Computed values

At the revPBE level, Mo4FeNiB4 in C2/m shows an average volume per atom of 10.5 Å3/atom.
At the r2SCAN level, trigonal ordered Cd0.5Zn0.5Se in P3m1, #156 shows an isotropic shear modulus μ (Hill approximation) of 20.35 GPa, a VRH-averaged elastic modulus E of 54.51 GPa, an elastic constant C11 of 81.92 GPa, an elastic constant C12 of 43.73 GPa and an elastic constant C13 of 37.95 GPa.